a-Ga-Zn-O (cation ratio Ga:Zn = 1:2), Zn atom (neighbours O at 1.90, 1.92 and 2.11 Å; nearest metal Zn at 2.74 Å; 1.64 Å from the defect) with the most spin in its sphere at an O vacancy (charge +1; the missing O was bonded to 1 Ga and 3 Zn; nearest metals Zn at 1.6 Å, Zn at 1.9 Å, Zn at 2.2 Å, Ga at 3.2 Å and Zn at 3.2 Å) | HSE06 on r2SCAN geometries (remark: not checked against measurements; a learned potential made the glass; the isotropic part lacks core polarization; this form is never the stable one in HSE06) | ⁶⁷Zn isotropic hyperfine parameter A_iso 254 MHz | principal ⁶⁷Zn HFCC (smallest in magnitude) 241 MHz | intermediate-magnitude principal component of the zinc-67 hyperfine interaction 246 MHz | principal value of A(⁶⁷Zn) with the largest magnitude 273 MHz
clean tungsten (110) surface, reaction Hf(OtBu)4 → C16H35HfO4* + H* (by C-H scission; Hf(OtBu)4 = tetrakis(tert-butoxo)hafnium) at a full inhibitor layer of acetylacetone (enol) (bound by Hacac → C5H7O2* + ½ H2; 2.7 per nm²), less one molecule per cell,, surface cell area 1.48 nm², p = 10 Pa | transition-state theory on rev-vdW-DF2//r2SCAN+rVV10 (remark: not checked against measurements; with estimated vibrations) | log10 kr (reverse reaction, kr in s⁻¹) at 250 °C 7.3 | log10 γ (γ = reaction probability per collision) at 250 °C -7.5
K3Hg11 (space group Immm), crystal structure from r²SCAN, cell edges a, b, c in order of increasing length | LAK + Boltzmann transport with a constant relaxation time (remark: the same calculation in r2SCAN missed its lab check on Hall coefficients for a constant mean free path; the mean Hall coefficient's sign depends on the scattering that is assumed) | normal Hall coefficient at 295 K (low field along a, negative for n-type conduction) -12.1 ×10⁻¹⁰ m³/C | low-field ordinary Hall constant at 295 K for a field applied along the b direction (positive if hole-like) -2.76 ×10⁻¹⁰ m³/C | ordinary weak-field Hall coefficient at 295 K with the field along the c axis (negative for electron-like carriers) -8.69 ×10⁻¹⁰ m³/C | ordinary Hall coefficient R0 in the weak-field limit at 295 K, averaged over directions (negative for electron-like carriers) -7.84 ×10⁻¹⁰ m³/C
W(110)/a-HfO2/W(110) stack, IF1 | GGA-PBEsol (remark: one small model of the interface; the same calculation in HSE06 failed its lab check) | E_CBM(oxide) − EF 1.01 eV
amorphous SiO2 with 4.1 OH per nm², reaction OH* + MeSH → SMe* + H2O (MeSH = methanethiol), 1.45 nm² cell, gas at 10 Pa | transition-state theory on r2SCAN+rVV10 (remark: this method missed its lab check on sticking probabilities; one patch of a glass that a learned potential made; the adsorbed and transition states count from slightly different forms of the surface; the reference surface relaxed to a lower form; the slab has a lower form) | log10 of the net rate per site in s⁻¹ at 150 °C, ignoring competing reactions -13.3 | log10 of the net rate per site in s⁻¹ at 250 °C, ignoring competing reactions -10.9 | log10 of the net rate per site in s⁻¹ at 350 °C, ignoring competing reactions -9.2 | log10 of the net rate per site in s⁻¹ at 450 °C, ignoring competing reactions -8.0
4H-SiC (space group P63mc), F on C's site next to N on C's site, 4H polytype, charge +1, spin 1/2, on the hexagonal site of C and the quasi-cubic site of C, about C1 symmetry, nucleus: Si with 3 C at 1.86 to 1.90 Å, with the most spin | r2SCAN on HSE06 geometries (remark: this charge is never the stable one) | ∫(ρ↑ − ρ↓) dV over the atom's Voronoi cell 0.394 electrons
wurtzite gallium nitride, Ar in an interstitial position (Ar_{i}) | HSE (remark: the carriers may be the host's own; a lower state may be missing; this method missed its lab check on levels) | emission linewidth at room temperature for electron capture by the +1 charge state 0.67 eV
gas-phase reaction MoO2Br2 + SiH3NHSiH3 → MoO(N(SiH3)2)(OH)Br2, second reactant: a molecular model of an imide bridge; surface modeled: silicon nitride | r2SCAN-D4//ωB97X-D3(BJ) (remark: not checked against measurements) | enthalpy of reaction at 298 K 5.4 kJ/mol
Mo (space group Im-3m), randomly placed Al atoms on Mo sites, 3.0 per 100 lattice sites | GGA-PBEsol | shortest Al–Al distance 2.74 angstrom | shortest Al–Mo distance 2.71 angstrom | shortest Mo–Mo distance 2.64 angstrom
GeSi3 (space group P-4m2), Cu on Si's site, an ordered alloy, on the 2g site with 2 Si + 2 Ge neighbours at a mean 2.38 Å | HSE (remark: a charge may not be stable; a further charge may be stable; this method missed its lab check) | lowest stable charge state -2 e
the reaction NH2* + O* → NH* + OH* on Mo/N-terminated β-Mo2N(001) | RPBE//rev-vdW-DF2 | Ea relative to separately adsorbed reactants 0.94 eV
zircon-type hafnium silicate, N-on-O substitution (N_{O}), charge +3, spin 1, about C1 symmetry, nucleus: O with 1 Si at 1.63 Å and 2 Hf at 2.15 to 2.22 Å, 2.92 Å from the atom with the most spin | r2SCAN on HSE06 geometries (remark: this charge is never the stable one; a lower, rearranged state exists) | CQ(¹⁷O) -2.34 MHz | ∫(ρ↑ − ρ↓) dV over the atom's Voronoi cell 0.017 electrons
isolated neutral As–Kr atom pair, lowest electronic state obtained, classical binary collision, repulsive part of the potential only, energy in the centre-of-mass frame | scalar-relativistic ωB97M-V (remark: not checked against measurements) | momentum-transfer cross section at 100 eV 4.46 Å² | momentum-transfer cross section at 300 eV 2.67 Å² | momentum-transfer cross section at 1000 eV 1.43 Å² | momentum-transfer cross section at 3000 eV 0.750 Å²
the aqueous equilibrium [Ni(H2O)6]²⁺ + C6H5O3⁻ ⇌ [Ni(C6H5O3)(H2O)4]⁺ + 2 H2O, ligand, in any protonation state: maltolate | ωB97M-V/C-PCM//B3LYP-D4 with no outer waters (remark: the same calculation in ωB97M-V/SMD missed its lab check) | lg K for complex formation at 25 °C 21.5
CuAu-I ordered In0.5Ga0.5As (space group P-4m2), S-on-As substitution (S_{As}), net charge +1 e, In/Ga ordering on alternate (001) planes, unlike the near-random real alloy | r²SCAN (remark: such values missed their lab check, which had only other elements; one k-point can split like atoms by about 0.3 eV) | Ga 2p core-electron binding energy shift ΔCEBE referenced to defect-free bulk (initial-state model, mean of 2 atoms at a distance of 2.5 Å from the defect centre) 0.64 eV | In 3d core-electron binding energy shift ΔCEBE referenced to defect-free bulk (initial-state model, mean of 2 atoms at a distance of 2.7 Å from the defect centre) 0.64 eV
dimerized Si(100) (2×1) with a monolayer of Cl, one on each dimer atom, surface Si atom (bonded to Cl and 2 Si, and to C of the adsorbate; 1.8 Å below the adsorbate-free surface's top heavy atom; one of 2 alike) beside reacted C2H4 (inserted into a surface Si-Si bond), coverage = 0.85/nm2 | r2SCAN+rVV10 (remark: other products may be lower) | internuclear distance of the silicon-chlorine bond 2.06 angstrom | minimum bond distance r_min(Si–Si) 2.33 angstrom | longest Si-Si bond distance 2.37 angstrom | d(Si–C_ads) 1.87 angstrom
amorphous In-Ga-Zn oxide (In:Ga:Zn = 1:3:6), O atom (bonded to 1 Ga and 2 Zn at 1.81 to 1.96 Å), defect-free, quenched sample 4 | r2SCAN with semicore states (remark: such values missed their lab check; a learned potential made the glass) | ¹⁷O quadrupole coupling C_Q (eQV_zz/h) 4.78 MHz
thermal-mode ALD of CoSi, step 1 Co2(CO)8, step 2 Si2H6, on the CoSi(100) growth surface with both Co and Si in the terminating layer, doses: 10 Pa for 2 s then 100 Pa for 10 s, with 5 s purges | a mean-field microkinetic model on RPBE//rev-vdW-DF2 (worse than guessing on published processes) (remark: this model missed its lab check; growth from the precursor alone may be false; the model has no sink for the precursor's carbon, so any that stays limits growth; unlimited, CVD-like growth from an endless supply of gas, off the film's composition, with solid C favoured) | net number of Co atoms deposited per unit area per cycle at 400 °C 160000 atoms/nm² | net number of Si atoms deposited per unit area per cycle at 400 °C 310000 atoms/nm²
AlCpCl2 adsorbed on Al-terminated Al3Ta(110) | r2SCAN+rVV10//rev-vdW-DF2 (remark: the same calculation in rev-vdW-DF2 missed its lab check on binding energies) | adsorption free energy in the harmonic approximation at 200 °C and 10 Pa -1.08 eV | adsorption free energy in the harmonic approximation at 300 °C and 10 Pa -0.80 eV | adsorption free energy in the harmonic approximation at 400 °C and 10 Pa -0.53 eV
Cu2O(100) with a bridging OH density of 5.6 nm⁻², as a model of the native oxide on Cu, reaction [C4H9S]* + MoCl5 → Cl* + [C4H9S]MoCl4 at a full inhibitor layer of butanethiol (bound by BuSH + OH* → C4H9S* + H2O; 5.6 per nm²), less one molecule per cell,, supercell area of 1.43 nm² | optB88-vdW//r2SCAN+rVV10 (remark: not checked against measurements; from a constrained structure, not a true saddle; the products lie above the transition state) | ΔE‡ relative to the separated reactants 0.15 eV
gaseous ZnCl(StBu), name: (tert-butanethiolato)chlorozinc | ωB97X-D3(BJ) | Zn–Cl interatomic distance 2.100 angstrom | Zn–S interatomic distance 2.143 angstrom | θ(Cl–Zn–S) 179 °
monoclinic (P21/c) Hf0.5Zr0.5O2 with Mg on 3.12% of the cation sites and compensating vacancies on 1.56% of the O sites, clamped to the polar phase's (111) plane at +2% biaxial strain, in its own lowest orientation, one quasi-random Zr16Hf15MgO63 cell | HSE06 on r2SCAN+rVV10 geometries (remark: not checked against measurements) | top of the occupied states relative to that of the polar orthorhombic Pca2_1 film, anion-aligned -0.15 eV | lowest unoccupied level relative to that of the polar Pca21 film, aligned at the anions -0.08 eV
3C-SiC:Al (F-43m, [Al] = 3.0×10²¹ cm⁻³, 6.25% of Si sites), neutral dopants in a periodic supercell, undoped r2SCAN lattice parameters, without SOC | r²SCAN (remark: the same calculation in HSE06 missed its lab check) | optical effective mass m*_opt (undoped host, rigid bands, same hole concentration) 0.734 m0 | unscreened plasma energy of the undoped host in the rigid-band approximation at the same hole concentration 2.38 eV
interstitial F at the coincidence interface of C54 TiSi2(001) with Ru(0001), 1 solute atom per 0.79 nm², 1:3 surface cell match, 29.9° rotation, Ru strained by 2% and 1.4%, a < b < c setting | r²SCAN (remark: this method missed its lab check; an idealized interface, with no sites tried inside the Ru; the conductor would break within itself first) | change in Griffith work of interfacial separation per solute atom (Rice-Wang, negative if embrittling), solute on the TiSi2 fracture surface -4.14 eV | change in Griffith work of interfacial separation due to the solute, per unit area, solute on the TiSi2 free surface after cleavage -0.84 J/m^2
the gas-phase ion-pair formation e⁻ + HNO3 → NO3⁻ + H⁺ + e⁻, parent molecule: nitric acid | PBE0-D3(BJ)//ωB97X-D3(BJ) (remark: not checked against measurements) | thermodynamic threshold (T = 0 K) 14.01 eV
fourth transition state in the aqueous cleavage of the Si-N bond of Si(NH2)2(OH)-NHSiH3 (a cluster model of silicon nitride) by water, 3 further explicit waters, in pure water, associative path; at this point: H transfer | ωB97M-V/SMD//B3LYP-D4 | Si-N WBO (bond to leaving group) 0.38 | intrinsic atomic orbital partial charge on the central silicon atom 1.76 e | IAO charge on the leaving N -0.94 e
rhombohedral antimony telluride, Sn-on-Sb substitution (Sn_{Sb}), at the chemical-potential limit giving the lowest formation energy, Δμ(Sn) = -0.58 eV, Δμ(Sb) = -0.33 eV (elemental references) | r2SCAN+rVV10 with HSE06 band edges (remark: an unsure finite-size correction; not checked against measurements) | defect formation energy of the -1 charge state for EF at the valence band edge 0.03 eV | formation energy with the Fermi level at midgap -0.19 eV
reaction Ru(dmbd)(CO)3* → Ru(CH3C(CH)C(CH2)CH3)(CO)3* + H* on Ru(0001) precovered with 10.1 H per nm², 1.59 nm² cell, dmbd: 2,3-dimethylbutadiene | optB88-vdW//rev-vdW-DF2 (remark: the same calculation in rev-vdW-DF2 missed its lab check on clean surfaces' barriers; the search may have missed a lower arrangement of the layer) | activation energy (Ea) relative to the adsorbed reactant state 0.75 eV | transition-state level on the energy profile, with the gas-phase reactant as zero -2.29 eV
gaseous FeCl(CO)2⁺, quintet, cation of: dicarbonylchloroiron | ωB97X-D3(BJ) | ZPE correction 0.435 eV | lowest harmonic vibrational frequency 42 cm^-1 | highest normal-mode frequency (harmonic) 2354 cm^-1
aqueous oxidation of the Ge-Ge bond of GeH3-GeH3 (a cluster model of germanium) by peracetic acid, extra explicit H2O: 3, etchant: 1 mol/L, mechanism: one-step oxidation | ωB97M-V/SMD//B3LYP-D4 (remark: this method missed its lab check) | electronic energy of the reactant complex relative to the isolated reactants -27.2 kJ/mol | electronic energy of the post-reaction complex with respect to the separated reactants -391.3 kJ/mol
m-zirconia, vacancy–C complex (Vac_{O}–C_{O}), charge +1, spin 1/2, on the O site with 4 Zr at a mean 2.21 Å and the O site with 3 Zr at a mean 2.09 Å, about C1 symmetry, nucleus: O with 3 Zr at 2.06 to 2.14 Å, 4.44 Å from the atom with the most spin | HSE (remark: this charge is never the stable one) | spin-up minus spin-down p occupation in the atom's PAW sphere 0.013 electrons
sinoite (disilicon dinitride oxide), H–Al complex (H_{i}–Al_{Si}), charge 0, atom: N with 1 H at 1.03 Å, 2 Si at 1.78 to 1.79 Å and 1 Al at 1.96 Å, 1.0 Å from the defect | r²SCAN | ground-state q_Bader(N) -2.04 e | Bader charge difference Δq of N (defective minus pristine crystal) 0.27 e